Simulation summary

SiHBr3* on Si-terminated TiSi2(021) (C49 phase, cell with a < c < b) / rev-vdW-DF2 / longest Br-Si bond length within the adsorbate: 2.22 Å / Si-H bond length within the adsorbate: 1.48 Å